According to DFT-LDA, perovskite SrZrO3 with 2 K for Sr and 1 O vacancy in 8 formula units (lowest arrangement found, stress-free, space group Pm, pseudocubic axes a ≤ b ≤ c, single domain at 0 K and fixed strain) (remark: not checked against measurements; the cell is polar, so this may be a frozen ferroelectric's response) has an effective k value along a over ±1 MV/cm of 32.3, an induced dipole moment per unit volume along a at 1 MV/cm (stiffer bias polarity) of 2.72 μC/cm², an energy storage density at 1 MV/cm along the a axis, in the stiffer sense of 1.35 J/cm³, a ΔPa at E = 1 MV/cm (softer polarity) of 2.81 μC/cm² and an energy storage density at 1 MV/cm along the a axis, in the softer sense of 1.42 J/cm³.